DFT results

clean AlN(000-1)-2×2 with Al adatoms, neutral In atom on Al's site, 1.00 nm² cell | r2SCAN+rVV10 | mean length of the In atom's bonds to the host (in an adatom's place): 2.21 Å | ⟨d(In–host)⟩ for In in atomic layer 2: 2.16 angstrom | mean length of the In atom's bonds to the host (in the fourth atomic layer): 2.10 Å | mean distance from indium in the sixth atomic layer to its bonded host neighbours: 2.09 angstrom
Cl-covered Ge(001)-2×1, neutral In atom on Ge's site, periodic surface cell, 1.28 nm² | r2SCAN+rVV10 | average In–host bond length in the topmost atomic layer: 2.68 angstrom | ⟨d(In–host)⟩ for In in atomic layer 2: 2.61 angstrom | mean length of the In atom's bonds to the host (in the third atomic layer (between the dimer rows)): 2.58 Å | mean length of the In atom's bonds to the host (in the third atomic layer (under a dimer row)): 2.58 Å | mean length of the In atom's bonds to the host (in the fourth atomic layer (between the dimer rows)): 2.58 Å | mean length of the In atom's bonds to the host (in the fourth atomic layer (under a dimer row)): 2.55 Å